Computed values

monoclinic (P21/c) HfO2 with Ho on 12.5% of the cation sites and compensating vacancies on 3.12% of the O sites, stress-free, one quasi-random Hf28Ho4O62 cell | DFT-LDA (remark: not checked against measurements) | E − E_Pca2_1: -21.4 meV per formula unit
tetragonal (P42/nmc) ZrO2 with Al on 3.12% of the cation sites and V on 3.12% of the cation sites, stress-free, one quasi-random Zr30AlVO64 cell | r2SCAN meta-GGA (remark: the same calculation in r2SCAN+rVV10 missed its lab check) | E − E_Pca2_1: -4.3 meV per formula unit
tetragonal ZrO2 (P42/nmc) with anion-sublattice substitution of 3.12% N and 3.12% F, unstrained Zr32O60N2F2 supercell | DFT (PBEsol) (remark: the same calculation in r2SCAN+rVV10 missed its lab check) | E − E_Pca2_1: 31.9 meV per formula unit
tetragonal (P42/nmc) HfO2 with Sc on 12.5% of the cation sites and Mo on 6.25% of the cation sites, stress-free, one quasi-random Hf26Sc4Mo2O64 cell | HSE06 on r2SCAN+rVV10 geometries (remark: the same calculation in r2SCAN+rVV10 missed its lab check; the tetragonal cell is distorted, and is tetragonal only on average) | E − E_Pca2_1: 15.8 meV per formula unit
Y-substituted Pbca Hf0.25Zr0.75O2 (antipolar orthorhombic), Y/(all cations) = 12.5%, compensating O vacancy site fraction = 3.12%, cell and ions relaxed to zero stress, single Zr21Hf7Y4O62 SQS cell | DFT (PBEsol) (remark: not checked against measurements; a more distorted form of the stress-free polar phase is lower) | E − E_Pca2_1: -17.7 meV per formula unit
monoclinic (P21/c) ZrO2 with Ga on 9.38% of the cation sites and V on 9.38% of the cation sites, stress-free, one quasi-random Zr26Ga3V3O64 cell | DFT (PBEsol) (remark: not checked against measurements; the polar phase is strongly distorted) | E − E_Pca2_1: -40.0 meV per formula unit